Simulation summary

Calculations on GeBi2Sb2Se7 (#156) (strained +4.5% in shear between [1-100] and [0001]) with PBE0@PBE (remark: doubtful: the step to a band edge, which was taken from another method's bands, may not hold here) yield a theoretical lowest direct band-gap energy E_dir of 0.706 eV.
With DFT (PBEsol), we obtain for H2YGaO4 (#6) (-1% isotropic strain within the (001) plane) a theoretical lowest direct band-gap energy E_dir of 3.248 eV.
With B3LYP, we obtain for cubic RuTe2 (+2% isotropic strain within the (001) plane) a theoretical lowest direct band-gap energy E_dir of 1.440 eV.
Calculations on cassiterite (SnO2) (+2% biaxial strain parallel to (001), zero out-of-plane strain) with HSE06@PBE yield a theoretical lowest direct band-gap energy E_dir of 2.334 eV. Experiment gives SnO2 (P42/mnm) a band gap of 3.6 eV (n-type).
Calculations on Al3PAs2 (#156) (+1% isotropic strain within the (0001) plane) with HSE06@PBE yield a theoretical lowest direct band-gap energy E_dir of 2.832 eV.
With DFT (PBEsol), we obtain for B3 AlSb (-0.8% [110] uniaxial strain) a theoretical lowest direct band-gap energy E_dir of 1.450 eV. In experiments on unstrained AlSb (F-43m), the smallest direct gap is 2.22 eV (300 K, optical).
With mBJ, we obtain for BiGaO3 (P63/mmc) (on the lattice of LuGaO3) a theoretical lowest direct band-gap energy E_dir of 3.239 eV.
With PBEsol+D3(BJ), we obtain for zinc-blende InP (F-43m) a theoretical lowest direct band-gap energy E_dir of 0.726 eV. In the lab, it shows a band gap of 1.34 eV (zincblende, 300 K, direct).